aqueous oxidation of the Si-Si bond of Si(NH2)3-SiH3 (a cluster model of silicon-rich nitride) by peracetic acid, stepwise oxidative pathway, 1 M etchant, 3 added explicit waters
functional: PBE0-D3(BJ)/SMD//B3LYP-D4
remark: this method missed its lab check; the change with temperature is unreliable
log10 k (Eyring, per bond, k in s⁻¹, 80 °C, 1 M etchant): 6.2

α-cristobalite SiO2(101) with 4.9 single silanols per nm², O atom (in C4H10GaO3; bonded to H and O; donating an H bond to O) of the adsorbed product of the step O-GaEt2* + O3 → O-GaEt(CH2CH2-OOOH)* (earlier: GaEt3 binds at O-H and loses Et as C2H6), coverage 0.61 per nm²
functional: r²SCAN ΔSCF on r²SCAN+rVV10 geometries
remark: not checked against measurements; the product may have lower forms
O 1s initial-state shift vs O bound to O in gaseous O3: -1.56 eV

aluminum nitride (AlN), Pt dopant on an Al site, charge -1, spin 1, about Cs symmetry, nucleus: Al with 4 N at 1.85 to 1.90 Å, 3.1 Å from the atom with the most spin, mean of 2 alike
functional: r²SCAN on HSE06 geometries
remark: the isotropic part lacks core polarization
²⁷Al isotropic hyperfine coupling constant: -4.79 MHz
²⁷Al anisotropic hyperfine constant b (A∥ = a + 2b): -0.34 MHz

hydroxylated monoclinic HfO2(-111), with 2.3 terminal OH and 2.3 bridging OH per nm², band of the O-H stretch of hydrogen-bonded OH bonded to two Hf (the higher in wavenumber of 2 such; one mode per cell) at the reacting site after the step O-H* + MoF6 → O-MoF5* + HF, 1.3 nm² cell
functional: r²SCAN+rVV10
remark: such values missed their lab check in r2SCAN+rVV10; other bonds also changed, which the equation doesn't show; the product may have lower forms; rough for a hydrogen-bonded group
anharmonic frequency (Morse estimate): 3544 1/cm

gallium nitride (GaN), complex of a Mg dopant on a Ga site and a vacancy on the Ga sublattice, net spin moment: 3 μB for charge -1, 2 μB for charge -2
functional: HISS + one-dimensional multiphonon theory with HSE06 coupling
remark: the spin is unsure; the pair isn't bound at some charges; from an extrapolated curve; other routes probably dominate; such values missed their lab check badly, and real capture can be far faster
direct multiphonon electron capture cross-section at 300 K, charge state -1: 1.1e-23 cm²
direct NMP hole capture cross section, 300 K, charge state -2: 1.2e-20 cm²

non-crystalline Ga-Zn oxide of metal composition Ga:Zn = 1:5, Ga atom (bonded to 5 O at 1.84 to 2.11 Å), quenched sample no. 3, free of defects
functional: DFT-r2SCAN
remark: such values missed their lab check; a learned potential made the glass
⁷¹Ga QCC (C_Q): 8.2 MHz
electric field gradient asymmetry parameter: 0.19

Sr on the Hf sublattice paired with a missing O atom at the 180° ferroelectric domain wall on (100) in polar orthorhombic (Pca2₁) Hf0.5Zr0.5O2, tetragonal pattern reversed across the wall, polar layers in register, cations ordered plane by plane alternating along c, charge 0, defect at (0, 0, 0) and (0.25, -0.25, 0.25) of the non-polar parent's unit cell, O on a 3-fold site, 51 Å² of wall per defect, wall moves with O crossing the cation plane
functional: r²SCAN on r²SCAN+rVV10 geometries
remark: not checked against measurements
DW migration barrier, defect-free, same wall area: 0.105 eV

the reaction CH3NH* → CH3* + NH* on Pt(111)
functional: rev-vdW-DF2
C–N distance in the transition state, breaking bond: 1.94 Å
absolute value of the transition-state imaginary frequency, frozen slab: 557 1/cm
Q_ads^TS (Bader, net): -0.20 e
zero-point energy correction to the forward activation energy: -0.12 eV

the reaction MoHCp(CO)3* → MoHCp(CO)2* + CO* on Mo(110) precovered with 11.4 H per nm², 1.75 nm² cell
functional: optB88-vdW//rev-vdW-DF2
remark: the same calculation in rev-vdW-DF2 missed its lab check on clean surfaces' barriers; it may split as it lands; the saddle has no imaginary mode on a rigid slab; DFT didn't follow the whole path; the saddle is mainly another motion than the bond's breaking
forward barrier Ea,fwd, referenced to the adsorbed reactant: 0.06 eV

non-crystalline In–Ga–Zn oxide with [In]:[Ga]:[Zn] = 10:1:1, O atom (bonded to 3 In and 1 Zn; 2.90 Å from the defect) at an O vacancy (charge +2; the missing O was bonded to 2 In and 1 Ga; nearest metals Ga at 2.1 Å, In at 2.4 Å, In at 2.4 Å, Zn at 2.9 Å and In at 3.5 Å)
functional: LAK on r²SCAN geometries
remark: such values missed their lab check; a learned potential made the glass
¹⁷O C_Q: -2.64 MHz

Os/TaC(100) (single adatom, bare surface)
functional: r²SCAN+rVV10
remark: this method missed its lab check on barriers
surface migration energy by the hopping mechanism, easiest direction: 0.367 eV

gas-phase ligand exchange between TaH(CH3)3Cl and BH3 to form TaH2(CH3)3 and BH2Cl
functional: ωB97X-D3(BJ)
reaction entropy change ΔS at 298 K and a pressure of 1 bar: 30.8 J/(mol K)
change in zero-point energy on reaction: -5.3 kJ mol⁻¹